Simulation summary

At the r2SCAN+rVV10 level, Fe3Co4Ga (space group P4/mmm) shows a density of states within about 0.4 eV of the Fermi level of 0.247 states/eV per atom, a spin polarisation near the Fermi level of 22.50 % and a largest spin moment on one atom of 3.071 μB.

At the r2SCAN+SOC level, uranium-site niobium (Nb_U) in UReB4 (space group No. 65) (1 in 4) shows a density of states within about 0.4 eV of the Fermi level of 0.522 states/eV per atom.

At the DFT-PBEsol level, neutral antisite aluminum on the titanium sublattice (Al_Ti) (6-fold site) in Ti3Ta2Al2C3 (space group No. 166) (40-atom cell) shows a density of states within about 0.4 eV of the Fermi level of 0.306 states/eV per atom.

According to DFT-HSE06, HfTiNiSi2 (space group No. 26) has a density of states within about 0.4 eV of the Fermi level of 0.326 states/eV per atom, a shear modulus (Hill average) of 106.3 GPa, a Young's modulus (Hill average) of 264.4 GPa, a highest zone-centre vibration of the computed cell of 466.8 cm⁻¹, an energy of mixing from Ti2NiSi2 and Hf2NiSi2 in the P4/mbm structure of 7.482 meV/atom and a Poisson's ratio (Hill average) of 0.243.

According to vdW-DF2, Li2IrBr6 (space group P-31m) has a density of states within about 0.4 eV of the Fermi level of 0.725 states/eV per atom, a spin polarisation near the Fermi level of -8.32 % and a largest spin moment on one atom of 0.215 μB.

At the DFT-PBEsol level, vanadium-site calcium (Ca_V) in CsCl-type VRu (6.25% Ca) shows a density of states within about 0.4 eV of the Fermi level of 1.377 states/eV per atom.

According to DFT-HSE06, a neutral magnesium-site vacancy (V_Mg) in MgRuO4 (space group No. 30) (24-atom cell) has a density of states within about 0.4 eV of the Fermi level of 0.184 states/eV per atom.

At the DFT-r2SCAN level, MgMoRh2 (space group No. 123) shows a density of states within about 0.4 eV of the Fermi level of 0.628 states/eV per atom.

At the DFT-r2SCAN level, hexagonal tantalum disilicide shows a density of states within about 0.4 eV of the Fermi level of 0.289 states/eV per atom.

At the r2SCAN+SOC level, Hf substituting for Mo in Nb2MoCu (space group P4/mmm) (1 in 8) shows a density of states within about 0.4 eV of the Fermi level of 0.783 states/eV per atom.

According to r2SCAN+rVV10, a neutral calcium-site vacancy (V_Ca) (11-fold site) in Ca4Ni3Bi8 (space group No. 115) (30-atom cell) has a density of states within about 0.4 eV of the Fermi level of 0.589 states/eV per atom.

According to DFT-PBEsol, indium-site gallium (Ga_In) in Mn3Pd4In (space group No. 139) (1 in 4) has a density of states within about 0.4 eV of the Fermi level of 0.410 states/eV per atom, a spin polarisation near the Fermi level of 0.61 %, a net spin moment of the cell of 0.108 μB and a largest spin moment on one atom of 3.891 μB.

According to DFT-r2SCAN, boron-site carbon (C_B) (3-fold site) in YNiB4 (space group No. 139) (1 in 16) has a density of states within about 0.4 eV of the Fermi level of 0.269 states/eV per atom.

According to r2SCAN+rVV10, a neutral iron-site vacancy (V_Fe) in Fe3Pt (space group No. 223) (32-atom cell) has a density of states within about 0.4 eV of the Fermi level of 0.506 states/eV per atom, a spin polarisation near the Fermi level of -48.45 %, a net spin moment of the cell of 71.37 μB and a largest spin moment on one atom of 3.221 μB.

According to r2SCAN+SOC, LaPt3Sb (space group No. 107) has a density of states within about 0.4 eV of the Fermi level of 0.486 states/eV per atom.

According to DFT-HSE06, oxygen-site carbon (C_O) (site 3 of 4) in BaNb7O9 (space group No. 123) (5.56% C) has a density of states within about 0.4 eV of the Fermi level of 0.141 states/eV per atom.